Calculated properties

According to hybrid DFT (HSE06), bismuth on the yttrium site in cubic Y$_{2}$O$_{3}$ in Ia-3, no. 206 (charge -3, spin 1/2, on the Y site with 6 O at a mean 2.28 Å, about C1 symmetry, nucleus: Y with 6 O at 2.13 to 2.48 Å, 3.28 Å from the atom with the most spin) (remark: this charge is never the stable one; the isotropic part lacks core polarization) has an yttrium-89 principal hyperfine coupling closest to zero of -12.4 MHz, a ⁸⁹Y hyperfine A-tensor eigenvalue of second-largest magnitude of -12.9 MHz and a ⁸⁹Y HFC principal value (largest in magnitude) of -19.2 MHz.